First-principles data

formula & space group & system & theory & remark & result \\
\hline
Ta-W compound TaW3 & Immm & (100) biaxial strain, ε = -1.5% & r2SCAN & - & density of states within about 0.2 eV of the Fermi energy 0.345 states/eV per atom; average Fermi velocity 8.143 10⁵ m/s; E(ε) − E(0) 12.78 meV/atom; mean biaxial stress (tension positive) -8.514 GPa \\
indium telluride InTe & Fm-3m & +2% uniaxial deformation along [110], cell otherwise fixed & PBEsol & - & density of states within about 0.2 eV of the Fermi energy 0.476 states/eV per atom; average Fermi velocity 9.782 10⁵ m/s; E(ε) − E(0) 2.502 meV/atom; stress along the uniaxial loading direction (positive for tension) 1.327 GPa \\
Zn-Os-Pd compound ZnOsPd6 & P4/mmm & - & r2SCAN & - & density of states within about 0.2 eV of the Fermi energy 0.896 states/eV per atom \\
Mg-Rh-Al compound Mg2RhAl3 & R-3m & at 20 GPa & HSE03 & - & density of states within about 0.2 eV of the Fermi energy 0.257 states/eV per atom \\
Co-Ni-Al compound CoNi2Al & P4/mmm & with the lattice vectors of CoNi2Ga & LDA & - & density of states within about 0.2 eV of the Fermi energy 1.122 states/eV per atom; average Fermi velocity 2.169 10⁵ m/s; spin polarisation near the Fermi level -46.50 %; maximum local spin moment 0.997 μ_B; MAE per atom (> 0 for easy axis) 0.096 meV/atom; magnetocrystalline anisotropy energy density (positive for an easy axis) 1.441 MJ/m³ \\
La2Ni4GaAl3 & P-4m2 & on the lattice of La2Pt4GaAl3 & mBEEF & - & density of states within about 0.2 eV of the Fermi energy 0.903 states/eV per atom \\
Ti2BN & Cmcm & - & r2SCAN & - & density of states within about 0.2 eV of the Fermi energy 0.355 states/eV per atom \\
Hf-Zr-Zn compound HfZr4Zn5 & P4/mmm & [100] axis strained uniaxially by +1.6% & HSEsol+SOC & - & density of states within about 0.2 eV of the Fermi energy 0.188 states/eV per atom \\
tantalum nickel silicide TaNi2Si2 & I4/mmm & - & LDA & - & density of states within about 0.2 eV of the Fermi energy 0.475 states/eV per atom \\
Rh4GaGe3 & R3 & on the lattice of Fe4GaGe3 & r2SCAN & - & density of states within about 0.2 eV of the Fermi energy 0.472 states/eV per atom \\
Zr-Mn-Rh compound Zr5MnRh4 & P4/mmm & - & r2SCAN+rVV10 & doubtful & density of states within about 0.2 eV of the Fermi energy 0.722 states/eV per atom \\
PdAu2Sn4 & R-3m & on the lattice of PdCu2Sn4 & r2SCAN & - & density of states within about 0.2 eV of the Fermi energy 0.358 states/eV per atom \\
tungsten nitride W2N3 & P6_3/mmc & +3.6% uniaxial deformation along [0001], cell otherwise fixed & HISS+SOC & - & density of states within about 0.2 eV of the Fermi energy 0.273 states/eV per atom \\
Ti3NbC2N2 & R-3m & - & SOGGA & - & density of states within about 0.2 eV of the Fermi energy 0.357 states/eV per atom \\
indium tin antimonide InSnSb & P6_3mc & - & HSE06 & - & density of states within about 0.2 eV of the Fermi energy 0.344 states/eV per atom \\
NbW2CN2 & Amm2 & [100] axis strained uniaxially by -2% & SCAN & - & density of states within about 0.2 eV of the Fermi energy 0.300 states/eV per atom \\